First-principles data

V<sub>4</sub>InGeN<sub>2</sub> (P-6m2); MS-B86bl; D(E) averaged from about 0.2 eV below to about 0.2 eV above E<sub>F</sub> 0.779 states/eV per atom
TiTaPdAl3 (Amm2); r²SCAN+D3(BJ)-ATM; D(E) averaged from about 0.2 eV below to about 0.2 eV above E<sub>F</sub> 0.417 states/eV per atom
Ta2CuAs4 (P-4m2), on the lattice of Zr2CuAs4; TASK; D(E) averaged from about 0.2 eV below to about 0.2 eV above E<sub>F</sub> 0.338 states/eV per atom
BaInAl (I4/mmm); r²SCAN+SOC; D(E) averaged from about 0.2 eV below to about 0.2 eV above E<sub>F</sub> 0.514 states/eV per atom
YAgCuIn (F-43m), on the lattice of ScAgCuIn; DFT (PBEsol); D(E) averaged from about 0.2 eV below to about 0.2 eV above E<sub>F</sub> 0.312 states/eV per atom; avg. Fermi velocity v<sub>F</sub> 7.310 10⁵ m/s; isotropically averaged Drude plasma energy 5.022 eV; direction-averaged ρλ 14.58 10⁻¹⁶ Ω m²
ScPd5S (P4/mmm); DFT-LDA (remark: doubtful: the average over energy may be far from the value at the Fermi level itself, and can even change the other way); D(E) averaged from about 0.2 eV below to about 0.2 eV above E<sub>F</sub> 0.445 states/eV per atom
ScAsTe (P4/nmm); r2SCAN meta-GGA; D(E) averaged from about 0.2 eV below to about 0.2 eV above E<sub>F</sub> 0.324 states/eV per atom
ZrRh<sub>2</sub>Au (P4/mmm), on the lattice of ZrRh2Cu; vdW-DF-cx; D(E) averaged from about 0.2 eV below to about 0.2 eV above E<sub>F</sub> 0.721 states/eV per atom; avg. Fermi velocity v<sub>F</sub> 3.545 10⁵ m/s
HfZr2NbN4 (I4/mmm); DFT (PBEsol); D(E) averaged from about 0.2 eV below to about 0.2 eV above E<sub>F</sub> 0.378 states/eV per atom
BaAgO<sub>2</sub> (Cmmm); SG4; D(E) averaged from about 0.2 eV below to about 0.2 eV above E<sub>F</sub> 0.455 states/eV per atom
delafossite PdCoO<sub>2</sub>, at 10 GPa; HSE06 hybrid DFT; D(E) averaged from about 0.2 eV below to about 0.2 eV above E<sub>F</sub> 0.074 states/eV per atom
Ba<sub>2</sub>CuSe<sub>3</sub> (Immm); HISS; D(E) averaged from about 0.2 eV below to about 0.2 eV above E<sub>F</sub> 0.095 states/eV per atom
Zn<sub>3</sub>Y (Pm-3m); HSE06 hybrid DFT; D(E) averaged from about 0.2 eV below to about 0.2 eV above E<sub>F</sub> 0.661 states/eV per atom; avg. Fermi velocity v<sub>F</sub> 5.874 10⁵ m/s
ZrGa2-type TiAl<sub>2</sub>, -3% biaxial strain in the (100) plane, other dimensions held; HSE03; D(E) averaged from about 0.2 eV below to about 0.2 eV above E<sub>F</sub> 0.307 states/eV per atom; strain energy 26.76 meV atom⁻¹; mean biaxial stress (tension positive) -9.781 GPa
Ni<sub>3</sub>Cu (P4/mmm); mBEEF; D(E) averaged from about 0.2 eV below to about 0.2 eV above E<sub>F</sub> 0.867 states/eV per atom; avg. Fermi velocity v<sub>F</sub> 3.320 10⁵ m/s; electron spin polarization in an energy window around E<sub>F</sub> -64.35 %; max. atomic spin moment m<sub>s</sub> 0.779 Bohr magnetons
beta-AlPt; DFT (PBEsol); D(E) averaged from about 0.2 eV below to about 0.2 eV above E<sub>F</sub> 0.339 states/eV per atom
Hf4CoSi (I422); LAK; D(E) averaged from about 0.2 eV below to about 0.2 eV above E<sub>F</sub> 1.000 states/eV per atom
AgGeSeS2 (C2/m), -1.5% biaxial strain in the (001) plane; DFT-LDA; D(E) averaged from about 0.2 eV below to about 0.2 eV above E<sub>F</sub> 0.557 states/eV per atom
Nb<sub>3</sub>Al<sub>2</sub> (P4/mbm); HSE06 hybrid DFT; D(E) averaged from about 0.2 eV below to about 0.2 eV above E<sub>F</sub> 0.293 states/eV per atom
Nb<sub>2</sub>Al (I4/mcm); DFT-LDA; D(E) averaged from about 0.2 eV below to about 0.2 eV above E<sub>F</sub> 0.683 states/eV per atom
CaPtSiGe<sub>2</sub> (I4mm), -1.2% biaxial strain in the (110) plane; r2SCAN meta-GGA; D(E) averaged from about 0.2 eV below to about 0.2 eV above E<sub>F</sub> 0.306 states/eV per atom; strain energy 2.289 meV atom⁻¹; mean biaxial stress (tension positive) -1.632 GPa
ZrHf<sub>3</sub>C<sub>4</sub> (Cmmm); HSE06 hybrid DFT; D(E) averaged from about 0.2 eV below to about 0.2 eV above E<sub>F</sub> 0.096 states/eV per atom
BaAuGa<sub>2</sub>Al (I-4m2); MS2; D(E) averaged from about 0.2 eV below to about 0.2 eV above E<sub>F</sub> 0.430 states/eV per atom
LaScAs (P4/nmm), on the lattice of SrScAs; DFT (PBEsol); D(E) averaged from about 0.2 eV below to about 0.2 eV above E<sub>F</sub> 1.449 states/eV per atom; isotropically averaged Drude plasma energy 2.931 eV; intraband plasma frequency ω<sub>p</sub> (E ∥ ab) 3.094 eV; bare c-axis plasma frequency ω<sub>p</sub>,c 2.572 eV; direction-averaged ρλ 12.90 10⁻¹⁶ Ω m²; in-plane ρλ product 11.43 10⁻¹⁶ Ω m²